Computed values

Calculations on LiHfPdIn (F-43m) (temperature: 300) with derived from AMSET without the carriers' screening of phonons (r²SCAN's bands fitted to HSE06's, with spin-orbit coupling), and from the phonons' Boltzmann equation (r²SCAN) yield a peak p-type ZT at 600 K with the lattice thermal conductivity scaled from 300 K of 0.67.
Calculations on Ta2Ru4CuGe (P4/mmm) (element: Ge) with r²SCAN, harmonic yield a one-dimensional root-mean-square displacement of germanium at 298 K from r2SCAN of 0.065 Å.
Calculations on Zn2Sn2As3P (C2) with strained cells' stresses (r²SCAN+rVV10) yield a longitudinal modulus M passed to AMSET of 118 GPa.
Calculations on the (112) surface of Mg4VO5 (I4/mmm) with r²SCAN+U (remark: may be polar) yield a surface formation energy of 1.45 J/m².
With a fit to the RPA's screening (on r²SCAN's bands), we obtain for CsLaIn4I8 (I-4) an inverse screening length of 1.13 Å⁻¹.
Calculations on Cs3CuO3 (C2/m) with r²SCAN+U yield a net spin moment of 0.00 μ_B/atom.
With r²SCAN+rVV10, we obtain for B3ON2F (Pnma) an enthalpy of formation of -1.98 eV per atom.
With HSE06, we obtain for LiPrO2 (P2_1/c) (remark: 4f levels left out) a calculated band gap of 4.96 eV.
With HSE06, we obtain for HfSnO3 (R-3) a calculated band gap of 3.30 eV.
With r2SCAN, we obtain for the (0001) surface of ScBeB (P63/mmc) a surface formation energy of 2.16 J/m².
Calculations on La6Mg2P3S4 (R-3m) with r²SCAN+rVV10, for the best-conducting or the mean polarisation yield a first plasmon energy Ep (best-conducting or mean polarisation) of 1.84 eV.
Calculations on the (010) KAuS surface (Ccc2) with r2SCAN yield a surface formation energy of 0.32 J/m².
With r2SCAN, we obtain for copper(I) arsenide (Cu3As) (P6_3/mmc) a shear modulus G of 28.8 GPa and a Young's modulus E of 80.6 GPa.
Calculations on Bi2CoPdO5 (P2/m) with r²SCAN+U yield a net spin moment of 0.00 μ_B/atom.
Calculations on KSn2N2 (R-3m) with r²SCAN+rVV10 yield an enthalpy of formation of -0.08 eV per atom.
With r2SCAN, we obtain for the (2-1-12) Zr4WGe3 surface (P-31m) a work function φ of 3.76 eV.
Calculations on a (11-20)-oriented surface of Rb2WO3(TeO3) (R3m) with r2SCAN yield a surface formation energy of 0.18 J/m².
Calculations on PtGe2O6 (P42/mnm) with HSE06 yield a calculated band gap of 3.38 eV.
With r2SCAN, we obtain for Hf3Ti2TaN6 (R3m) a bulk modulus B0 of 287 GPa.
Calculations on MoBO3 (R-3c) (double counting: following, bands: r2scan, kelvin: 600, wavelength: 633) with r²SCAN+DMFT at 600 K with no U on the anions, paramagnetic, at long wavelengths yield a long-wavelength index of refraction from dynamical mean-field theory of 2.07.
Calculations on NaSiAsTe (Pca2_1) with r2SCAN yield a net spin moment of 0.00 μ_B/atom.
With r²SCAN+U, we obtain for WBO3 (R-3c) a net spin moment of 0.00 μ_B/atom.
With r2SCAN, we obtain for TaCrGe (P-62m) an ωp,mid/ωp,max (principal values) of 0.74, a solar absorptance αs (flat surface) of 46 %, a luminous transmittance in daylight (10 nm film) of 17 %, a −ε1/ε2 at 633 nm of 0.00, a spectral reflectance at 633 nm of 51 % and a reflectivity difference ΔR between polarisations at λ = 633 nm of 5 points.
Calculations on the (11-20) surface of V5MoN6 (P-62m) with r2SCAN yield a surface formation energy of 3.13 J/m².
Calculations on stannic pyrophosphate (SnP2O7) (P2_12_12_1) with HSE06 yield a net spin moment of 0.00 μ_B/atom.
Calculations on DyNi4B (P6/mmm) with r2SCAN yield a cell volume per atom of 12.1 A^3/atom.
With HSE06, we obtain for TlYS2 (R-3m) a calculated smallest direct band-gap energy Eg,dir of 3.27 eV and a calculated fundamental gap including spin–orbit effects of 1.94 eV.
Calculations on fluorite-type copper dialuminide (Fm-3m) with PBEsol yield an intrinsic (phonon-limited) resistivity along the easy transport direction at 300 K of 3.90 μΩ-cm, a resistivity anisotropy ρ_max/ρ_min of 1.00, a phonon contribution to the electrical resistivity at 77 K (Ziman formula) of 0.36 μΩ-cm, a relative temperature coefficient of the electron-phonon resistivity, d(ln ρ)/dT, at 300 K of 0.402 % per K, an electron momentum relaxation time at 300 K (Drude model) of 19.2 fs and a PBEsol plasma energy of 8.07 eV.
With r2SCAN, we obtain for a (101)-oriented surface of germanium ditelluride (GeTe2) (I-42d) (remark: may be polar) a surface formation energy of 0.40 J/m².
With HSE06+D3, we obtain for CaGa2Te4 (R-3m) a calculated smallest direct band-gap energy Eg,dir of 0.27 eV, a theoretical density of 5.28 g/cm^3 and an energy above the convex hull of competing phases of 103 meV atom⁻¹.
With r2SCAN, we obtain for the (120) CdBe3Se4 surface (Pmn2_1) a surface formation energy of 0.40 J/m².
Calculations on InGa2As3 (I-4m2) with r²SCAN+rVV10 yield a cell volume per atom of 24.3 A^3/atom.